CoSnPb [Ima2] was studied in DFT-HSE06 (remark: doubtful: the cell and its end members may not have kept one structure), where its ΔH_mix relative to CoSn2 (I4/mcm) and CoPb2 (I4/mcm) equals 30.04 meV per atom.